1. hydroxylated α-cristobalite SiO2(101) (single silanols, 4.9 OH/nm²), band of the O-H stretch of OH bonded to Si and Y (one mode per cell) at the reacting site before the step Y-O-H* + HfCl4 → Y-O-HfCl3* + HCl (earlier: YCp3 binds at O-H and loses Cp as CpH, then H2O replaces the grafted group's Cp with OH, releasing CpH (twice)), computational cell 1.6 nm² in area: rev-vdW-DF2 (remark: not checked against measurements; one OH had gained or lost an atom beforehand, which the equation doesn't show) IR band intensity per simulation cell (electric field along the surface normal) 26 km/mol